Q: What does LAK on r2SCAN geometries give for an In atom (with a share of the trapped electrons; neighbours O at 2.12 and 2.19 Å; nearest metal In at 3.39 Å; 3.6 Å from the defect) at interstitial H (charge -1; as a hydroxyl; nearest metals Zn at 2.5 Å, In at 2.7 Å, In at 2.7 Å, Ga at 2.9 Å and Ga at 3.6 Å) in reduced-density amorphous InGaZnO4 (ρ = 4.75 g cm⁻³) (remark: such values missed their lab check, which had only other elements; a learned potential made the glass; it may ionize in a larger cell; metals trap two of the electrons, and in HSE06 such forms are almost never as stable as charge +1)?
A: The indium-115 quadrupolar coupling C_Q is 425 MHz and the η_Q is 0.66.